Calculated properties

MgCdZn2O4 [P1] (P1 order with 60% unlike pairs) was studied in DFT-PBE, where its E_form equals -1.62 eV per atom. Within DFT (LDA), LuOCl [P4/nmm, tetragonal] (remark: without LO-TO splitting) is found to have a highest Γ-point phonon frequency of 567 cm^-1. Within PET-MAD-S 1.6+D3(BJ) (machine-learned potential), YInGa4N6 [Cm] is found to have a bulk modulus B0 of 169 GPa. Sr2RuFeO6 [I4/mmm] was studied in PBE+U, where its unit-cell parameter a equals 5.620 Å and its c equals 7.872 Å.